DFT results

At the N12 level, neutral Se$_{\mathrm{Co}}$ in a sheet of PtCoSe$_4$ (36-site supercell) shows a work function of 5.04 eV.
According to DFT-LDA, Ba2CaFeO6 (Fm-3m) (remark: doubtful: it includes the strain energy of another functional's geometry) has an energy of formation of -2.67 eV/atom.
At the HSE06+D3 level, a sheet of Mo$_2$S$_2$SeTe (No. 12) (1 layer thick) shows a cleavage energy of 0.34 J/m2.
According to r2SCAN meta-GGA, the (110) facet of InHf$_2$B$_2$ (No. 65) (6.1 Å slab) has a density of states within about 0.2 eV of the Fermi level of 0.460 states/eV per atom.
According to HSE06 hybrid DFT, the (11-20) surface of SrHOCl (P63mc) (6.2 Å film) has a distance between the film's outermost nuclei of 4.882 Å and a shortest distance between two atoms of 0.958 Å.
At the TASK level, W substituting for Si (site 1 of 2) in 4H-SiC (P63mc) (1 in 16) shows a net spin moment of the cell of 2 μB and a largest spin moment on one atom of 1.379 μB.
At the HSEsol level, CuTeSe (P213) shows a theoretical band gap of 0.00 eV. When CuTeSe (phase not stated) is measured, the band gap is 0 eV (a metal, no gap).
At the DFT-LDA level, the (11-20) surface of NiCuAl2 (R3m) (8.2 Å film) (remark: doubtful: it includes the strain energy of another functional's geometry) shows a surface energy of 1.65 J/m2.
According to r2SCAN meta-GGA, the (10-10) facet of GaCoZr (No. 189) (19.8 Å slab) has a work function of 4.04 eV.
According to r2SCAN meta-GGA, W$_{\mathrm{In}}$ in wurtzite InN (No. 186) (site fraction 1/18) has a lattice constant a of 3.556 Å, a lattice constant c of 5.772 Å, a mean distance from the doped site to its 4 nearest neighbours of 1.910 Å and a change in volume per atom of 1.056 %.
At the r2SCAN meta-GGA level, the (010) facet of InAuPd$_4$ (No. 12) (3.9 Å slab) shows a surface energy of 1.55 J/m2.
At the CHGNet 0.3.0 (machine-learned potential) level, the (100) facet of NiCaO$_3$ (No. 140) (7.6 Å slab) shows a surface energy of 0.71 J/m2.